With r²SCAN, we obtain for Ga4O12ScY3 (Ia-3) an E_f of -3.04 eV atom⁻¹.
Calculations on Ba3Li8N12Si4Sr3 (P2) with r2SCAN+rVV10 yield an E_f of -1.08 eV atom⁻¹.